compound; symmetry; case; functional; remark; result
rhombohedral Co3GeNiSi3; R3; -; MACE-MPA-0 (machine-learned potential); -; bulk modulus B 218 GPa
KCu3O2; R-3m; at 2.5 GPa; GGA-PBEsol; -; calculated direct band gap 1.542 eV
HfZrTa2S8; P2/m; -3% uniaxial strain along [010]; PBE+D3(BJ); -; "longest center-to-vertex distance in the S coordination polyhedron 2.553 Å; ⟨ε⊥⟩ 0.447 %"
rhombohedral AlBiO3; R-3; +1.2% biaxial strain in the (0001) plane; MACE-MPA-0+D3(BJ) (machine-learned potential); -; minimum optical phonon frequency ω_min at the Γ point (imaginary modes negative) 105.4 cm-1
GeTiO3; Amm2; -; r²SCAN; -; volume 12 Å3/atom
corundum-type diindium trioxide; R-3c; -; r²SCAN; -; E − E(Pnma) -203.6 meV atom⁻¹
W5Co; Cmmm; at 7.5 GPa; GGA-PBEsol; -; "DOS within ~0.2 eV of EF 0.909 states/eV per atom; spin polarization P close to the Fermi level -18.61 %; max. atomic spin moment ms 1.157 μB"
WO3; Pm-3m; +1.6% uniaxial strain along [001]; LAK; without LO-TO splitting; top zone-centre optical mode 585 cm-1
B1 hafnium(IV) carbide; -; +0.5% biaxial strain in the (001) plane; PW91; -; calculated VBM–CBM gap 0.0 eV
hexagonal Se6SnTa3; P63/mcm; -; MACE-MPA-0 (machine-learned potential); -; "C44 23.89 GPa; Voigt-Reuss-Hill Poisson ratio ν_VRH 0.270; longitudinal wave velocity of the polycrystalline aggregate 3.590 km/s; transverse acoustic velocity vT in polycrystalline form 2.015 km/s; Debye temperature from elastic constants 230.7 K"
MnSn; P4/mmm; -; r²SCAN; -; magnetic moment 1.9 μ_B/atom
rhombohedral AlAs3Ga6P4; R3m; -; GFN1-xTB (tight binding); -; C44 31.22 GPa
hexagonal AlInN2; P-6m2; at 8 GPa; r²SCAN; -; directionally averaged hole effective mass (harmonic mean) 0.599 m_0
orthorhombic silicon(IV) oxide; Pna21; -; MACE-MPA-0 (machine-learned potential); -; minimum optical phonon frequency ω_min at the Γ point (imaginary modes negative) 95.92 cm-1
tetragonal BaBi2Ru; I4/mmm; -; GGA-PBE; -; ΔEf -0.3 eV/atom
tetragonal CdCsSb; P4/nmm; -; WC; -; volume 35 Å3/atom